| Compound | Case | Method | Remark | Result |
|---|---|---|---|---|
| InGaZnO<sub>4</sub> with an amorphous structure | O atom (bonded to 2 In and 1 Ga; 3.49 Å from the defect) at interstitial H (charge +1; as a hydroxyl; nearest metals Zn at 2.5 Å, Zn at 2.5 Å, In at 2.6 Å, In at 2.8 Å and In at 3.1 Å) | HSE06 on r²SCAN geometries | such values missed their lab check; a learned potential made the glass; includes a lasting rearrangement of the glass | ¹⁷O quadrupole coupling constant (C_Q) 6.37 MHz |
| α-cristobalite SiO2(101) with 4.9 Si-CH3 per nm² | surface O atom (bonded to 2 Si; 2.4 Å below the surface's top heavy atom; one of 8 alike) | r²SCAN ΔSCF on r²SCAN+rVV10 geometries | its lab check passed, but had no case like this | O 1s core ionization energy (vacuum-level reference, calibrated using one measured peak) 536.92 eV; O 1s BE shift from the substrate signal 0.10 eV; initial-state O 1s chemical shift referenced to the substrate signal 0.02 eV; final-state term of ΔE<sub>B</sub>(O 1s) relative to the substrate peak 0.08 eV |